Calculated properties

At the ωB97X-D3(BJ) level, gaseous W(SiH3O)(SiH3)F4 shows a μ_tot of 4.01 D.

At the rev-vdW-DF2 level, gaseous Pd(C8H12NO4)2 (C8H12NO4 has SMILES CCC(=N)C(C(=O)OC)=C([O-])OC) (from the crystal with space group P21/c, 4 formula units per primitive cell) shows a total dipole moment μ_tot of 1.02 D, an average Pd–O bond length of 2.014 Å and an average Pd–N bond length of 1.955 Å.

At the ωB97X-D3(BJ) level, gaseous Co(SiHCl2)Cl (remark: a ground state's spin is unsure) shows a μ_tot of 2.60 D.

At the ωB97M-V without VV10//ωB97X-D3(BJ) level, gaseous Hf(OMe)4(OMe2) (name: (dimethyl ether)tetramethoxohafnium) shows a μ_tot of 1.40 D.

At the ωB97X-D3(BJ) level, gaseous RhH(hfac)(CH3)(CO)2 (hfac: hexafluoroacetylacetonate) shows a μ_tot of 2.56 D.

At the rev-vdW-DF2 level, gaseous In2(tBu)4(C2H6NO)2 (C2H6NO has SMILES CN(C)[O-]) (from a hypothetical P-1 polymorph, 2 formula units per primitive cell, isotypic with the Ga analogue) shows a total dipole moment μ_tot of 1.99 D, an average In–O bond length of 2.199 Å, an average In–C bond length of 2.238 Å and an average In–N bond length of 2.369 Å.

At the rev-vdW-DF2 level, gaseous Ta(iPr-guan)(C5Me5)(NtBu) (from the crystal with space group P21/c, 4 formula units per primitive cell) shows a total dipole moment μ_tot of 3.66 D, an average Ta–N bond length of 2.066 Å and an average Ta–C bond length of 2.458 Å.

According to ωB97X-D3(BJ), gaseous Pt(MeCp)I3 has a μ_tot of 8.07 D.

According to ωB97X-D3(BJ), gaseous Sn((CH3)3CNH)Cl has a μ_tot of 3.75 D.

At the rev-vdW-DF2 level, gaseous Al2Mg(acac)4(OiPr)4 (from the crystal with space group Ccce, 2 formula units per primitive cell) shows a total dipole moment μ_tot of 0.01 D, a lowest harmonic frequency of 17 cm⁻¹, an average Al–O bond length of 1.904 Å, an average Mg–O bond length of 1.955 Å and a mean bridged Al-Mg distance of 2.921 Å.

According to ωB97X-D3(BJ), gaseous Hf(PH2)Cl3 has a μ_tot of 0.41 D.

At the ωB97X-D3(BJ) level, gaseous TaH3(SiH3)Cp shows a μ_tot of 4.59 D.

According to ωB97X-D3(BJ), gaseous SiBr(N(CH3)2)3 has a μ_tot of 2.69 D.

According to ωB97X-D3(BJ), gaseous SiHF(CH3)2 has a μ_tot of 1.92 D.

At the ωB97X-D3(BJ) level, gaseous RhCl3(CO) shows a μ_tot of 1.92 D.

According to ωB97X-D3(BJ), gaseous Mo(CH3CH(CH3)O)Br3 has a μ_tot of 4.39 D.

According to ωB97X-D3(BJ), gaseous Sc(Me-amd)2I (Me-amd: N,N'-dimethylacetamidinate) has a μ_tot of 4.48 D.

According to ωB97X-D3(BJ), gaseous Sn(CH3CH2O)Cl has a μ_tot of 1.71 D.

At the ωB97X-D3(BJ) level, gaseous Ga(C2H5)2Br shows a μ_tot of 2.95 D.

According to ωB97M-V without VV10//ωB97X-D3(BJ), gaseous Se(NHMe)(NEtMe) (name: (ethylmethylamido)(methylamido)selenium) has a μ_tot of 2.03 D.

According to ωB97X-D3(BJ), gaseous Mo((CH3)3CN)2Cl has a μ_tot of 3.97 D.

At the ωB97X-D3(BJ) level, gaseous Mo(N(CH3)2)3(CH3) (remark: a ground state's spin is unsure) shows a μ_tot of 1.34 D.

At the ωB97M-V without VV10//ωB97X-D3(BJ) level, gaseous Cr(CO)4(N2) (name: tetracarbonyl(dinitrogen)chromium) shows a μ_tot of 3.18 D.

At the ωB97X-D3(BJ) level, gaseous Ga(CH3)2F shows a μ_tot of 2.86 D.

According to ωB97X-D3(BJ), gaseous SiH2(N(CH3)2)(NHC(CH3)3) has a μ_tot of 1.28 D.

According to ωB97X-D3(BJ), gaseous Mo(cyclo[NSiH2NHSiH2])(N(CH3)2)3 has a μ_tot of 0.86 D.

At the ωB97X-D3(BJ) level, gaseous Mn(CH3O)Cp shows a μ_tot of 1.24 D.

At the rev-vdW-DF2 level, gaseous In2(C4H11OSi)2(CH2SiMe3)4 (C4H11OSi has SMILES C[Si](C)(C)C[O-], CH2SiMe3 has SMILES C[Si](C)(C)[CH2-]) (from the crystal with space group P-1, 2 formula units per primitive cell, hypothetical packing copied from the Ga analogue) shows a total dipole moment μ_tot of 0.00 D, a lowest harmonic frequency of 1 cm⁻¹, an average In–O bond length of 2.210 Å and an average In–C bond length of 2.176 Å.

According to ωB97X-D3(BJ), gaseous In(GeH2CH3)(CH3)2 has a μ_tot of 0.91 D.

According to rev-vdW-DF2, gaseous Sc(C5HMe4)3 (C5HMe4 has SMILES Cc1c(C)c(C)[cH-]c1C) (from the crystal with space group R-3, 2 formula units per primitive cell, hypothetical packing copied from the Lu analogue) has a total dipole moment μ_tot of 0.02 D, a lowest harmonic frequency of 49 cm⁻¹ and an average Sc–C bond length of 2.640 Å.

According to ωB97X-D3(BJ), gaseous BCl2NHC(CH3)3 has a μ_tot of 3.35 D.

At the rev-vdW-DF2 level, gaseous Ce2(OtBu)8 (from the crystal with space group P21/c, 2 formula units per primitive cell) shows a total dipole moment μ_tot of 0.25 D, a lowest harmonic frequency of 14 cm⁻¹, an average Ce–O bond length of 2.221 Å and a mean bridged Ce-Ce distance of 3.832 Å.